DFT results

r²SCAN ΔSCF on HSE06 geometries gives a Si atom (bonded to 4 O at 1.59 to 1.81 Å; 3.1 Å from the defect's centre; 5.0 Å into the amorphous SiO2 from the interface) at a Si dangling bond (backed by three O) (charge +1; 4.0 Å into the amorphous SiO2 from the interface) in a stack of SiO₂/Si(110) interface (remark: atoms' shifts narrowly missed their lab check; one small model of the interface; atoms move off their sites; a final state kept from drawing electrons into an empty level; the frozen core made Si's shifts 12% too large in test molecules; includes this model's interface dipole) a ΔBE(Si 2p) vs. the interior mean of defect-free Si of 5.55 eV.